| formula | case | method | remark | Ni 2p3/2 core-level binding energy relative to EF (calibrated against one experimental peak) [eV] | Ni 2p3/2 chemical shift referenced to the substrate's own Ni 2p3/2 line [eV] | initial-state component of the Ni 2p3/2 binding energy shift with respect to the substrate line [eV] | Ni 2p3/2 XPS shift due to final-state effects, measured from the substrate's own peak [eV] |
|---|---|---|---|---|---|---|---|
| pristine NiAl(110) | surface Ni atom (bonded to 6 Al and 4 Ni, and to C of the adsorbate; 0.1 Å below the adsorbate-free surface's top heavy atom) beside intact adsorbed HCOOH, θ = 1.08 nm⁻² | r²SCAN ΔSCF on r²SCAN+rVV10 geometries | its lab check passed, but had no case like this | 853.12 | 0.25 | 0.30 | -0.05 |